First-principles data

At the HSE12s level, Fe2Pt5Ge (#55) shows a near-Fermi-level density of states (DOS, window half-width ≈ 0.4 eV) of 0.174 states/eV per atom and a largest local spin magnetic moment μ_spin of 3.635 μB.
According to r2SCAN+rVV10, a sheet of PbI2 (P3m1) (3 layers) has a VBM depth below vacuum of 6.5 eV.